Simulation summary

1. clean TiN(100) slab, surface Ti atom (bonded to 5 N, and to N of the adsorbate; 0.1 Å below the adsorbate-free surface's top heavy atom) beside intact adsorbed SiMe3(NMe2), coverage = 0.86/nm2: r²SCAN+rVV10 d_min(Ti–N) 2.08 Å, max. Ti-N bond distance 2.13 Å, Ti(surface)-N(adsorbate) bond distance 2.53 Å